Within RPBE on r2SCAN geometries, substitutional Au on the Al site in AlV2C (space group P63/mmc, No. 194) (remark: not checked against measurements) is found to have a dissolution energy of Au with elemental bulk Au and Al as reference states of 0.39 eV.

Hf on Ir's site in IrO2 (space group P42/mnm) was studied in PBEsol on r2SCAN geometries (remark: not checked against measurements), where its dissolution energy of Hf with elemental bulk Hf and Ir as reference states equals -6.85 eV.

A B interstitial defect in MoSi2 (space group I4/mmm, No. 139) (most stable site, B next to 4 Si and 4 Mo, B taken from B2H6 with release of H2) was studied in RPBE on rescaled r2SCAN geometries (remark: not checked against measurements), where its energy of solution ΔE_sol (ZPE not included) equals 2.18 eV and its solution energy with zero-point vibrational energy (ZPVE) evaluated at the r2SCAN level equals 1.87 eV.

Within PBEsol on r2SCAN geometries, substitutional Sc on the Ni site in Ni2Si (space group Pnma, No. 62) (the lowest of the inequivalent sites) (remark: not checked against measurements) is found to have a dissolution energy of Sc with elemental bulk Sc and Ni as reference states of 0.60 eV.

Within PBEsol on r2SCAN geometries, substitutional Pd on the W site in WSi2 (space group I4/mmm, No. 139) (remark: not checked against measurements; may not be converged with the cell's size) is found to have a dissolution energy of Pd with elemental bulk Pd and W as reference states of 1.79 eV.

Substitutional K on the Ni site in Ni3Si (space group Pm-3m, No. 221) was studied in PBEsol on r2SCAN geometries (remark: not checked against measurements), where its dissolution energy of K with elemental bulk K and Ni as reference states equals 6.81 eV.

Substitutional Ca on the Nb site in Nb2N (space group P-31m, No. 162) was studied in r²SCAN (remark: not checked against measurements), where its dissolution energy of Ca with elemental bulk Ca and Nb as reference states equals 1.55 eV.

Within RPBE on r2SCAN geometries, Bi on Ti's site in Ti2AlC (space group P63/mmc) (remark: not checked against measurements) is found to have a dissolution energy of Bi with elemental bulk Bi and Ti as reference states of 4.76 eV.